Crystal, System, Theory, Remark, Result
the reaction RuCl(CO)3* + AlH3Cl* → RuHCl(CO)3* + AlH2Cl* on Al/Ru-terminated RuAl(110), -, rev-vdW-DF2, further bonds break past the saddle, "Al–H distance in the transition state, breaking bond 1.89 angstrom; d_TS(Ru-H), forming bond 2.22 angstrom; abs(ν_imag) at the TS, rigid slab 638 cm^-1; net Bader charge of the adsorbate at the transition state -1.98 e; zero-point vibrational energy correction to the forward reaction barrier 0.01 eV"
elementary step AlH₂(CH₃)* + * → AlH(CH₃)* + H* on Ni₂Al₃(101̄1) with Al termination, -, rev-vdW-DF2, -, "Al–H distance in the transition state, breaking bond 3.10 angstrom; abs(ν_imag) at the TS, rigid slab 356 cm^-1; net Bader charge of the adsorbate at the transition state -1.16 e; zero-point vibrational energy correction to the forward reaction barrier -0.05 eV"
reaction AlH3(N(CH3)3)* → AlH2(N(CH3)3)* + H* on Al/Ir-terminated IrAl(110) precovered with 6.8 Cl per nm², 1.02 nm² cell, rev-vdW-DF2, the saddle has no imaginary mode on a rigid slab, "Al–H distance in the transition state, breaking bond 2.01 angstrom; net Bader charge of the adsorbate at the transition state 0.86 e; zero-point vibrational energy correction to the forward reaction barrier 0.00 eV"